1. cyclo-CCH(O)CHCHCHCH_ads at the Mo(111) surface: rev-vdW-DF2 (remark: this method missed its lab check) formation energy relative to H2O(g), CH4(g) and H2(g) 4.56 eV
2. CH3CHNHCH3 on Ru(0001): optB88-vdW//rev-vdW-DF2 (remark: the same calculation in rev-vdW-DF2 missed its lab check) formation energy relative to CH4(g), NH3(g) and H2(g) 1.32 eV
3. interstitial chlorine in amorphous InGaZnO4, at a site where it rests at charge -1 as a chloride ion, with Cl bonded to In at 2.65 Å, Zn at 2.75 Å, Zn at 2.75 Å, In at 2.95 Å, Fermi level at the conduction band minimum, against ½Cl2: HISS (remark: a learned potential made the glass; not checked against measurements; one site in one model) E^f (q = -1) -1.31 eV